Simulation summary

Formula	Space group	System	Theory	Result
BiSbTe3	-	sheet, -1.5% biaxial strain in its plane	DFT-PBEsol	mean nearest-neighbour (NN) spacing 3.013 Å; separation of the outermost nuclei along the surface normal 7.588 Å; minimum distance from Bi to its nearest neighbors 3.028 Å; distance from Bi to its farthest first-shell neighbor 3.195 Å
cubic FeCoAgPb	F-43m	at the lattice parameters of FeCoCuPb	DFT-PBE	mean nearest-neighbour (NN) spacing 2.679 Å; average nearest-neighbor distance at the 8-coordinate Ag site 2.679 Å
trigonal In3Sb2As	P3m1	shear strain of +0.75% between the [0001] and [11-20] directions	DFT-PBE	mean nearest-neighbour (NN) spacing 2.772 Å; minimum distance from As to its nearest neighbors 2.680 Å; distance from As to its farthest first-shell neighbor 2.767 Å
TiSe2	-	ultrathin sheet, isotropic in-plane strain of -1%	DFT-PBE	mean nearest-neighbour (NN) spacing 2.559 Å; separation of the outermost nuclei along the surface normal 3.138 Å; minimum distance from Ti to its nearest neighbors 2.559 Å; distance from Ti to its farthest first-shell neighbor 2.559 Å